compound	symmetry	case	method	remark	result
PdCo3SiGe3	Cm	(010) surface, 3.6 Å film	GGA-PBEsol	doubtful: this method may have relaxed the cell to another structure than the given one	average DOS within approximately ±0.2 eV of the Fermi level 1.008 states/eV per atom
LuWO4	No. 13	Re atom occupying a W lattice site (ReW), 1 in every 4 substituted	r²SCAN	-	total spin magnetic moment of the cell 1 μ_B
Y3ScO6	No. 148	Ag atom occupying an Y lattice site (AgY), 1 in every 12 substituted	DFT-LDA	-	calculated largest spacing between adjacent energy levels near the Fermi level 3.140 eV; calculated HOMO-LUMO gap 0.798 eV
Y6AlTe2	P-62m	neutral Te interstitial, 27-atom cell	HSE	-	average DOS within approximately ±0.4 eV of the Fermi level 0.673 states/eV per atom